Calculated properties

- Pt [Fm-3m], cleavage through a sheet of Si on Pt sites in the (111) plane, 3.72 Si per nm² or 1 per 4 primitive cells of the plane, neutral cell, cut between atomic planes 2.27 Å apart: r²SCAN (remark: not checked against measurements; a lower, probably false magnetic state was set aside) change in unrelaxed cleavage energy per Si atom with respect to the pristine crystal 0.25 eV, theoretical cohesive strength for rigid-block separation 28.4 GPa, relative change in maximum cleavage stress compared with the pristine crystal 4.0 %